Computed values

crystal & system & method & remark & ΔG at 25 °C from the lower to the upper of the two points defining the ωB97M-V barrier [kJ mol⁻¹] \\
\hline
cleavage of the B–N bond between B(NH$_2$)(OH) and NHB(NH$_2$)$_2$ by H$_3$PO$_4$ (aq), cluster model of BN & associative attack at 1 molar etchant, with 3 more water molecules included explicitly & B3LYP-D4/C-PCM & this method missed its lab check; probably overstates the barrier, as another protonated group would leave first & 44.3 \\
aqueous cleavage of the Sn-O bond of Sn(OH)3-OZn(OH)(H2O)2 (a cluster model of an oxide of In, Ga, Zn or Sn, such as IGZO or ITO) by oxalic acid & 3 additional explicit waters, etchant concentration 1 mol/L, via initial coordination of the entering group to the metal & B3LYP-D4/C-PCM & this method missed its lab check; the metal has fewer neighbors than in many solids, so may react far more easily than its film; the metal may hold too few waters; ωB97M-V's barriers on metals are below measured ones; forms with a further bridge, which can be much lower, were left out & 86.7 \\
H$_3$PO$_4$-aided aqueous reaction of water with the SiO$_2$ model cluster Si(OSiH$_3$)(OH)$_2$-OH that breaks the Si–O bond & associative attack at 1 molar etchant, with 3 more water molecules included explicitly & B3LYP-D4/C-PCM & this method missed its lab check & 74.8 \\
attack by H$_2$O$_2$, with retention of its O–O bond, that ruptures the Zr–O bond of a ZrF$_3$-OZr(OH)$_3$ cluster representing ZrO$_2$ in aqueous medium & 3 additional explicit waters, etchant concentration 1 mol/L, via initial coordination of the entering group to the metal & B3LYP-D4/C-PCM & this method missed its lab check; the metal has fewer neighbors than in many solids, so may react far more easily than its film; the metal may hold too few waters; ωB97M-V's barriers on metals are below measured ones; forms with a further bridge, which can be much lower, were left out & 39.7 \\
the aqueous cleavage of the Si-N bond of Si(CH3)(NH2)2-NHSiH3 (a cluster model of SiCN) by H3PO4 with H3O⁺ & 3 further explicit waters, etchant at 1 mol/L, its parts already together, associative path & B3LYP-D4/C-PCM & this method missed its lab check; probably overstates the barrier, as another protonated group would leave first; ωB97M-V's Si-N barriers are far below those from measured etch rates & 28.8 \\
Si(GeH$_3$)(OH)$_2$-GeH$_3$ + HO$_2$⁻ reaction in aqueous solution (Si–Ge bond oxidation, SiGe cluster model) & stepwise oxidative pathway, 1 M etchant, 6 added explicit waters & B3LYP-D4/C-PCM & this method missed its lab check; ωB97M-V's barriers for Ge and SiGe are far above those from measured etch rates & 49.4 \\
Si nitride Si-N scission by H$_3$PO$_4$ (SiF$_3$-NHSiH$_3$ cluster, aqueous phase) & no added explicit waters, c(etchant) = 1 mol dm⁻³, via an associative pathway & B3LYP-D4/C-PCM & this method missed its lab check; ωB97M-V's Si-N barriers are far below those from measured etch rates & 39.4 \\
the aqueous oxidation of the Si-Si bond of Si(SiH3)(OH)2-SiH3 (a cluster model of silicon) by H2O2 & 4 further explicit waters, etchant at 1 mol/L, multistep oxidation & B3LYP-D4/C-PCM & this method missed its lab check & 81.0 \\
aqueous cleavage of the Si-B bond of SiF3-BH3⁻ (a cluster model of boron-doped silicon) by water & microsolvated by 3 additional waters, in pure water, associative channel & B3LYP-D4/C-PCM & this method missed its lab check & 131.4 \\
cleavage of the Mo–O bond by the oxygen atom of NH$_2$OH in a MoO$_2$(OH)-OMoO$_2$OH cluster representing MoO$_3$ in water & 3 additional explicit waters, etchant concentration 1 mol/L, via initial coordination of the entering group to the metal & B3LYP-D4/C-PCM & this method missed its lab check; the metal has fewer neighbors than in many solids, so may react far more easily than its film; the metal may hold too few waters; ωB97M-V's barriers on metals are below measured ones; forms with a further bridge, which can be much lower, were left out & 43.0 \\
F⁻-induced Si-Ge bond rupture with NH$_4$⁺ present in the Si(GeH$_3$)$_2$(OH)-GeH$_3$ cluster model of SiGe in aqueous media & with 3 extra water molecules treated explicitly, 1 mol L⁻¹ preassembled etchant, via an associative pathway & B3LYP-D4/C-PCM & this method missed its lab check; ωB97M-V's barriers for Ge and SiGe are far above those from measured etch rates & 65.5 \\
attack of OH⁻, accompanied by N(CH$_3$)$_4$⁺, that cleaves the Si–Ge bond of SiH$_2$(OH)-GeH$_3$ (a molecular model of SiGe) in water & with 3 extra water molecules treated explicitly, 1 mol L⁻¹ preassembled etchant, via an associative pathway & B3LYP-D4/C-PCM & this method missed its lab check; ωB97M-V's barriers for Ge and SiGe are far above those from measured etch rates & 63.2 \\
Si–O bond cleavage in SiF$_3$-OSi(OH)$_3$ (a cluster model of SiO$_2$) by HF$_2$⁻ in aqueous solution & microsolvated with 1 extra H2O, 1 mol·L⁻¹ etchant, associative (via adduct) & B3LYP-D4/C-PCM & this method missed its lab check; with so few waters the barrier may be far off & 39.7 \\
neutral Zr–O bond hydrolysis in Zr(OH)$_3$–OZr(OH)$_3$ (ZrO$_2$ cluster model) in water & 2 extra explicit H2O, pure water, hydrolysis reaction & B3LYP-D4/C-PCM & this method missed its lab check; rough, as its top isn't a saddle; the metal has fewer neighbors than in many solids, so may react far more easily than its film; the metal may hold too few waters; ωB97M-V's barriers on metals are below measured ones; forms with a further bridge, which can be much lower, were left out & 42.9 \\
Si nitride Si-N scission by HF (Si(NH$_2$)$_2$(OH)-NHSiH$_3$ cluster, aqueous phase) & associative attack at 1 molar etchant, with 6 more water molecules included explicitly & B3LYP-D4/C-PCM & this method missed its lab check; probably overstates the barrier, as another protonated group would leave first; ωB97M-V's Si-N barriers are far below those from measured etch rates & 28.5 \\
the aqueous cleavage of the Si-O bond of Si(NH2)3-OSiH3 (a cluster model of silicon oxynitride) by HF2⁻ with NH4⁺ & 3 further explicit waters, etchant at 1 mol/L, its parts already together, associative path & B3LYP-D4/C-PCM & this method missed its lab check; probably overstates the barrier, as another protonated group would leave first & 94.2 \\